First-principles data

* Re4S5Se2Te in P3m1: LDA calculated band gap 0.0 eV
* BaCaRuAlO6 in #216: HSE06 (remark: not the ground state) calculated band gap 1.8 eV
* gray As in #166, uniaxially strained by +4.5% along [11-20], zero transverse strain: MS-B86bl calculated band gap 0.0 eV; vs experimental value: unstrained As (amorphous): band gap 1.18 eV (300 K)
* NbSnS2Se2 in #164, +1% biaxial (0001) strain at constant perpendicular cell length: HSE06+D3(BJ) calculated band gap 0.0 eV
* Ti3SnO8 in #3, [100] axis strained uniaxially by +1.5%: HSE06 calculated band gap 4.0 eV
* KNbN2 in #227, fixed KVN2 cell: PBEsol calculated band gap 2.0 eV
* Li2Ga2O3Te in #5: HSE06 calculated band gap 3.0 eV
* CaHfN2 in #166, ordered R-3m structure: TPSS calculated band gap 0.5 eV
* CoSnF6 in #87, spin-unpolarized: HSE06 calculated band gap 0.0 eV
* In7GaTe3Se5 in #156, under biaxial strain of +3% in the (0001) plane: HSE06+D3 calculated band gap 0.3 eV
* C14H6Br2O2 in #2: HSE06+D3(BJ) calculated band gap 2.2 eV
* Ag2ZnSnS3Te in #8, +3% shear, axes [100] and [010]: MN15 calculated band gap 2.3 eV
* Y3Sc3RhPbSi in P-6, -3.6% biaxial strain in the (0001) plane: HSE06 calculated band gap 0.0 eV
* Nb5VRhNi in #25: HISS calculated band gap 0.0 eV
* PdNi5 in #12, FM: PBEsol calculated band gap 0.0 eV
* Eu2PBr in #166, [11-20] axis strained uniaxially by +2%: BEEF-vdW calculated band gap 0.0 eV
* Ba2PbAsBi in #36: HSE06 calculated band gap 0.3 eV
* Mn6FeGaO2 in #225: revTPSS calculated band gap 0.0 eV
* PbSnS2 in #38: HSE06 calculated band gap 1.0 eV; vs experimental value: PbSnS2 (Pnma): optical gap 1.05 eV
* wurtzite MgS in #186: optB86b-vdW calculated band gap 3.4 eV
* Li3BiO4 in #139: HSE06 calculated band gap 2.5 eV
* SrZn3Ga in I4mm, -0.75% biaxial strain in the (110) plane: LDA calculated band gap 0.0 eV
* C10H10CuN2S8 in #2: r2SCAN+D3(BJ) calculated band gap 0.0 eV
* Co21NiPt2 in Immm, at 1.5 GPa: r²SCAN calculated band gap 0.0 eV